Simulation summary

Q: What does r2SCAN+rVV10 give for the band of the bend of OH bonded to Si (mixed with the Si-O stretch of OH bonded to Si; motion of the slab's own bonds; the higher in wavenumber of 2 such; 3 modes per cell) at the reacting site before the step O-SiMe3* + Si2Cl6 → O-Si(SiCl3)Cl2* + SiMe3Cl (earlier: SiMe3(NMe2) binds at O-H and loses NMe2 as HNMe2; SiCl3 = trichlorosilyl) on (101) surface of α-cristobalite SiO2 with 4.9 Q³ silanols/nm² (supercell cross-section 1.6 nm²) (remark: such values missed their lab check in r2SCAN+rVV10)?
A: The harmonic band position averaged over modes with intensities as weights is 981 cm⁻¹.